Simulation summary

With HISS, we obtain for a native Ga interstitial in alpha-GaN (net magnetization 0 μB (q = +3), 1 μB (q = +2)) (remark: this method missed its lab check) a transition level above valence band (+3/+2) of 2.36 eV and a transition level below conduction band (+3/+2) of 1.70 eV.
With r²SCAN, we obtain for an O atom (bonded to 1 In, 1 Ga and 2 Zn; 3.16 Å from the defect) at an O vacancy holding two H (charge +2; as one H on metal and a hydroxyl; the missing O was bonded to 1 In and 3 Zn; nearest metals Zn at 1.7 Å, Zn at 2.2 Å, Zn at 2.2 Å, In at 2.5 Å and Zn at 3.0 Å) in amorphous In-Ga-Zn-O (In:Ga:Zn = 2:1:3) (remark: not checked against measurements; a learned potential made the glass; without the cell's charged background, about 0.2 eV higher per unit of positive charge; with the core hole its sign may differ) an initial-state O 1s binding-energy shift (relative to its element's mean in the defect-free film) of 0.59 eV and an initial-state O 1s binding-energy shift (relative to the same atom without the defect) of 0.38 eV.
With r2SCAN+rVV10, we obtain for HCHO adsorbed on Si(100)-(2×1), with one Cl on each dimer atom (coverage 0.85 per nm², reacted: its O on 1 Si, its C on 1 Si, inserted into a surface bond, and in the surface 1 Si-Si bond opened) (remark: not checked against measurements; other products may be lower) a reactive adsorption energy from the gas (negative if exothermic) of -1.34 eV.
Calculations on an O atom (in C3H9HfO3; bonded to C and Hf, and to Si of the surface) of reacted Hf(OMe)4 (split into C3H9HfO3 (on O and Si) and CH3O (on Si)) on surface of dried amorphous SiO2, with exposed Si atoms under strain and 1.4 free OH per square nanometre (adsorption density 0.69 nm⁻²) with PBEsol ΔSCF on r2SCAN+rVV10 geometries (remark: its lab check passed, but had no case like this; one small patch, and a learned potential made the glass; the surface is metastable, as it has a lower form; other products may be lower) yield a core-level O 1s binding energy (from the vacuum level of the adsorbate-free surface, calibrated to one measured line) of 539.13 eV and a core-level O 1s binding-energy shift (relative to the substrate's own line) of 0.95 eV.
Calculations on an N atom (in C4H12N2Si; bonded to 2 C and Si, and to Ru of the surface) of reacted SiH2(NMe2)2 (split into C4H12N2Si (on O and Ru) and 2 × H (on Ru)) on Ru(0001) with a quarter monolayer of atomic oxygen adsorbed at hcp hollows in a (2×2) arrangement (adsorption density 0.99 nm⁻²) with RPBE ΔSCF on r2SCAN+rVV10 geometries (remark: not checked against measurements; other products may be lower) yield a core-level N 1s binding-energy shift (relative to N bonded to 2 C and Si in gaseous SiH2(NMe2)2, after adding the adsorbate-free surface's work function) of -0.20 eV.
Calculations on an O atom (bonded to 3 In and 1 Zn; 3.13 Å from the defect) at an O vacancy (charge +2; the missing O was bonded to 2 In and 2 Zn; nearest metals Zn at 1.9 Å, Zn at 2.3 Å, In at 2.3 Å, In at 3.0 Å and Zn at 3.3 Å) in InGaZnO4 (amorphous, low density, 4.75 g/cm³) with HSE06 on r2SCAN geometries (remark: such values missed their lab check; a learned potential made the glass; the structure isn't a minimum in HSE06; includes a lasting rearrangement of the glass) yield a quadrupole coupling C_Q of ¹⁷O of -3.71 MHz.
With harmonic transition-state theory on RPBE//rev-vdW-DF2, we obtain for CHCHCHCHCHC* → CCHCHCHCHC* + H* on Rh(111) a log10 of the forward rate constant in s⁻¹ (200 °C) of 10.3, a log10 of the forward rate constant in s⁻¹ (300 °C) of 10.8, a log10 of the forward rate constant in s⁻¹ (400 °C) of 11.2 and a log10 of the backward rate constant in s⁻¹ (300 °C, per site at unit coverages) of 8.3.
With LAK on r2SCAN geometries, we obtain for an O atom (of a hydroxyl; neighbours Zn at 2.08 Å (which has 5 O), Zn at 2.15 Å (5 O), In at 2.32 Å (6 O); H at 0.966 Å; 0.97 Å from the defect) at interstitial H (charge +1; as a hydroxyl; nearest metals Zn at 2.5 Å, Zn at 2.5 Å, Zn at 2.5 Å, In at 2.6 Å and Zn at 3.1 Å) in amorphous In-Ga-Zn-O (In:Ga:Zn = 1:3:6) (remark: such values missed their lab check; a learned potential made the glass) a quadrupole coupling C_Q of ¹⁷O of -6.22 MHz and a field-gradient asymmetry η of 0.54.
Calculations on O-site S in monoclinic HfO2 (P2_1/c) (O site in a shell of 3 Hf, mean radius 2.08 Å, charge states +6 and +5 with net moments of 0 μB and 1 μB respectively, the +6 state being metastable) with HSE (remark: it has rearranged away from the named sites; the same atoms are lower as another defect; one charge is never the lowest (negative U); an unsure charge correction; other motions may carry the capture; one vibration describes it poorly; such barriers missed their lab check, and real ones can be far lower) yield a Marcus capture barrier (electron capture at charge +6) of 0.52 eV.
Calculations on Y on In's site in bixbyite In2O3 (Ia-3) (charge +1, spin 1/2, on the In site with 6 O at a mean 2.19 Å, about C2 symmetry, nucleus: In with 5 O at 2.10 to 2.20 Å, 2.53 Å from the atom with the most spin, mean of 2 alike) with HSE (remark: the isotropic part lacks core polarization) yield an isotropic ¹¹⁵In hyperfine coupling a of -140 MHz and an axial ¹¹⁵In hyperfine coupling b (A∥ = a + 2b) of 1.08 MHz.
Calculations on antipolar orthorhombic (Pbca) Hf0.5Zr0.5O2 doped with 18.8 cat.% Bi, charge-compensated by oxygen vacancies on 4.69% of the O sites (cell and ions relaxed to zero stress, single Hf13Zr13Bi6O61 SQS cell) with r2SCAN+rVV10 (remark: not checked against measurements) yield a theoretical band gap (counting any defect levels) of 2.60 eV.
Calculations on HfCl4 adsorbed on a full inhibitor layer of acetic acid (bound by AcOH + OH* → C2H3O2* + H2O; 4.1 per nm²) on a-MoO3 surface (4.1 OH nm⁻²) representing the native oxide of molybdenum (10 Pa gas pressure, 1.46 nm² cell) with transition-state theory on optB88-vdW//r2SCAN+rVV10 (remark: not checked against measurements; a structure isn't fully relaxed; one patch of a glass that a learned potential made; the reference layer relaxed to a lower form; with estimated vibrations) yield a log10 of the equilibrium fractional coverage by the intact molecule, ignoring reactions (250 °C) of -1.7.
With transition-state theory on optB88-vdW//r2SCAN+rVV10, we obtain for the reaction W(CO)6 → W(CO)5* + CO* at a full inhibitor layer of butanethiol (bound by BuSH → C4H9S* + ½ H2; 5.6 per nm²), less one molecule per cell, on bare TiN(100) (1.78 nm² cell, gas at 10 Pa) (remark: not checked against measurements; a structure isn't fully relaxed; an unconfirmed saddle; the reference layer relaxed to a lower form; with estimated vibrations) a Arrhenius activation energy of the reaction from the adsorbed state (250 °C) of 2.84 eV, a log10 of the rate constant of the reaction from the adsorbed state in s⁻¹ (250 °C) of -16.6 and a log10 of the forward rate per site in s⁻¹, ignoring the reverse reaction (250 °C) of -24.0.
With RPBE//rev-vdW-DF2, we obtain for a RhSi(101) slab (Pnma) (outer planes as cut: Si/Si/Rh2/Rh2 at depths of 0.0/0.5/0.7/2.4 Å, axes: 5.6 × 3.1 × 6.4 Å) (remark: not checked against measurements) a work function of 4.85 eV.
With HSE, we obtain for t-phase HfO2 (space group P42/nmc) with 18.8 cation% Ge (cell and ions relaxed to zero stress, single Hf26Ge6O64 SQS cell) (remark: not checked against measurements; the tetragonal cell is distorted, and is tetragonal only on average) a theoretical band gap (counting any defect levels) of 5.69 eV.
Calculations on the reaction O-H* + SiPh(OMe)3 → O-SiPh(OMe)2* + MeOH (SiPh(OMe)3 = trimethoxy(phenyl)silane) on amorphous Al2O3 with 7.2 OH/nm² (10 Pa gas pressure, 2.22 nm² cell) with transition-state theory on r2SCAN+rVV10 (remark: this method missed its lab check on sticking probabilities; a higher saddle may lie on the way; a lower path may exist; an unconfirmed saddle; one patch of a glass that a learned potential made; the saddle may be that of another motion; the slab has a lower form; with estimated vibrations) yield a Arrhenius activation energy of the reaction from the adsorbed state (250 °C) of 0.35 eV, a log10 of the prefactor of the reaction from the adsorbed state in s⁻¹ (250 °C) of 13.1, a log10 of the rate constant of the reaction from the adsorbed state in s⁻¹ (250 °C) of 9.7, a log10 of the reverse rate constant in s⁻¹ (250 °C) of 9.3 and a log10 of the reaction probability per collision (250 °C) of 0.0.